First-principles data

Within r2SCAN on r2SCAN+rVV10 geometries, an N atom (in a molecule with no bond to the surface; bonded to 2 C) of intact adsorbed 1,2,4-triazole on amorphous SiO2 with 4.1 Si-CH3 per nm² (coverage 0.69 per nm²) (remark: one small patch, and a learned potential made the glass) is found to have a Bader charge of N (ground state) of -1.28 e, a Bader charge of N (with the core hole, counting its charge) of -1.13 e and an adsorbate's gain of Bader electrons with the core hole (which overstates the charge transfer) of 0.10.

A nearest-neighbor Mg(Si)–P(Si) pair in beta-silicon nitride [P63/m] (q = -1) was studied in r²SCAN, where its Bader charge of N (one atom 1.0 Å from the defect's centre) equals -2.22 e, its Bader charge of N (one atom 2.2 Å from the defect's centre) equals -2.23 e, its Bader charge of N (one atom 2.3 Å from the defect's centre) equals -2.25 e, its Bader charge of N (mean over 2 atoms 2.4 Å from the defect's centre) equals -2.28 e, its Bader charge of N (one atom 3.0 Å from the defect's centre) equals -2.25 e and its Bader charge of N (one atom 3.3 Å from the defect's centre) equals -2.29 e.

A nearest-neighbor B(Ga)–V(Ga) pair in gallium nitride (charge -3, atom: N with 3 Ga at 1.84 to 1.85 Å, 2.1 Å from the defect) was studied in r²SCAN, where its Bader charge of N (ground state) equals -1.58 e and its change in the Bader charge of N (from the perfect crystal) equals 0.03 e.

An N atom (bonded to 2 C and Ta; one of 5 alike) of intact adsorbed Ta(NMe2)5 on (2×2)-O/Ru(0001) (0.25 ML, hcp hollow) (at a coverage of 0.99/nm²) was studied in r2SCAN on r2SCAN+rVV10 geometries (remark: the hole is probably overscreened in this small cell), where its Bader charge of N (with the core hole, counting its charge) equals -1.21 e and its adsorbate's gain of Bader electrons with the core hole (which overstates the charge transfer) equals 0.46.

Within r2SCAN on r2SCAN+rVV10 geometries, an N atom (bonded to 2 C) of intact adsorbed 1,2,4-triazole on Mo(110) surface with a 1/2 ML (2×1) oxygen overlayer in threefold sites (at a coverage of 0.89/nm²) is found to have a Bader charge of N (ground state) of -1.24 e, a Bader charge of N (with the core hole, counting its charge) of -1.15 e and an adsorbate's gain of Bader electrons with the core hole (which overstates the charge transfer) of 0.59.

Within r²SCAN, a N(i) center in aluminum nitride (q = -3) is found to have a Bader charge of N (one atom 0.0 Å from the defect's centre) of -2.38 e, a Bader charge of Al (one atom 1.8 Å from the defect's centre) of 2.38 e, a Bader charge of Al (mean over 4 atoms 2.0 Å from the defect's centre) of 2.42 e, a Bader charge of N (one atom 2.4 Å from the defect's centre) of -2.36 e, a Bader charge of N (mean over 4 atoms 2.5 Å from the defect's centre) of -2.38 e and a Bader charge of Al (one atom 2.7 Å from the defect's centre) of 2.40 e.

A F(O) center in sinoite (disilicon dinitride oxide) (q = -1) was studied in r²SCAN, where its Bader charge of N (one atom 3.1 Å from the defect's centre) equals -2.27 e, its Bader charge of Si (one atom 3.2 Å from the defect's centre) equals 3.12 e, its Bader charge of N (one atom 3.3 Å from the defect's centre) equals -2.30 e, its Bader charge of O (one atom 3.4 Å from the defect's centre) equals -1.63 e, its Bader charge of N (mean over 2 atoms 3.4 Å from the defect's centre) equals -2.31 e and its Bader charge of Si (one atom 3.5 Å from the defect's centre) equals 3.12 e.

An N atom (in C4H12N2Ti; bonded to 2 C and Ti, and to Ti of the surface) of the adsorbed product of the step O-H* + O-Ti(NMe2)3* → (O)2Ti(NMe2)2* + HNMe2 (earlier: Ti(NMe2)4 binds at O-H and loses NMe2 as HNMe2) on surface-hydroxylated anatase TiO2(001) (4.7 OH_t/nm²) (at a coverage of 0.78/nm²) was studied in r2SCAN on r2SCAN+rVV10 geometries (remark: the real surface's full reconstruction is left out; the product may have lower forms), where its Bader charge of N (ground state) equals -1.23 e, its Bader charge of N (with the core hole, counting its charge) equals -1.20 e and its adsorbate's gain of Bader electrons with the core hole (which overstates the charge transfer) equals 0.32.

An N atom (bonded to H and 2 C, and to Zn of the surface; donating an H bond to O) of intact adsorbed HNMe2 on clean amorphous InGaZnO4 (at a coverage of 0.86/nm²) was studied in r2SCAN on r2SCAN+rVV10 geometries (remark: one small patch, and a learned potential made the glass), where its Bader charge of N (ground state) equals -1.21 e, its Bader charge of N (with the core hole, counting its charge) equals -1.21 e and its adsorbate's gain of Bader electrons with the core hole (which overstates the charge transfer) equals 0.22.

Within r2SCAN on r2SCAN+rVV10 geometries, an N atom (bonded to 2 C) of intact adsorbed 1,2,4-triazole on TiN(100) (clean surface) (at a coverage of 0.86/nm²) (remark: a charge-transfer final state, so the main line may lie higher) is found to have a Bader charge of N (with the core hole, counting its charge) of -1.18 e and an adsorbate's gain of Bader electrons with the core hole (which overstates the charge transfer) of 0.87.

A C(B) center in c-boron nitride (charge -1, atom: N with 1 C at 1.48 Å and 3 B at 1.54 Å, 1.5 Å from the defect) was studied in r²SCAN, where its Bader charge of N (ground state) equals -1.84 e and its change in the Bader charge of N (from the perfect crystal) equals 0.35 e.

Within r²SCAN, a nearest-neighbor S(O)–N(i) pair in monoclinic hafnium oxide [P21/c] (charge -3, on the O site with 3 Hf at 2.04 to 2.14 Å, atom: N with 4 Hf at 2.06 to 2.16 Å and 3 O at 2.41 to 2.59 Å, part of the defect) is found to have a Bader charge of N (ground state) of -1.62 e.

An N atom (bonded to 2 H and C, and to Si of the surface) of intact adsorbed aniline on Si-terminated bare CoSi2(111) surface (outermost trilayer Si-Co-Si) (at a coverage of 0.91/nm²) was studied in r2SCAN on r2SCAN+rVV10 geometries, where its Bader charge of N (ground state) equals -1.39 e, its Bader charge of N (with the core hole, counting its charge) equals -1.38 e and its adsorbate's gain of Bader electrons with the core hole (which overstates the charge transfer) equals 0.37.

An N atom (bonded to 2 C and Hf) of intact adsorbed Hf(NMe2)4 on clean W(110) (at a coverage of 0.88/nm²) was studied in r2SCAN on r2SCAN+rVV10 geometries (remark: at best metastable, as a reacted form is lower), where its Bader charge of N (ground state) equals -1.30 e.

A nearest-neighbor F(O)–N(O) pair in monoclinic HZO [Pc] (polar orthorhombic phase, Hf and Zr in alternate (001) planes, charge 0, on the O site with 2 Zr at 2.04 to 2.16 Å and 1 Hf at 2.13 Å and the O site with 2 Hf at 2.12 to 2.24 Å and 2 Zr at 2.15 to 2.26 Å, atom: N with 2 Zr at 2.10 to 2.20 Å, 2 Hf at 2.12 to 2.17 Å, 1 F at 2.53 Å and 4 O at 2.60 to 2.72 Å, part of the defect) was studied in r²SCAN, where its Bader charge of N (ground state) equals -1.67 e.

Within r²SCAN, F on O's site next to N on O's site in α-Al2O3 [R-3c] (charge 0, atom: N with 4 Al at 1.83 to 1.88 Å, part of the defect) is found to have a Bader charge of N (ground state) of -2.31 e.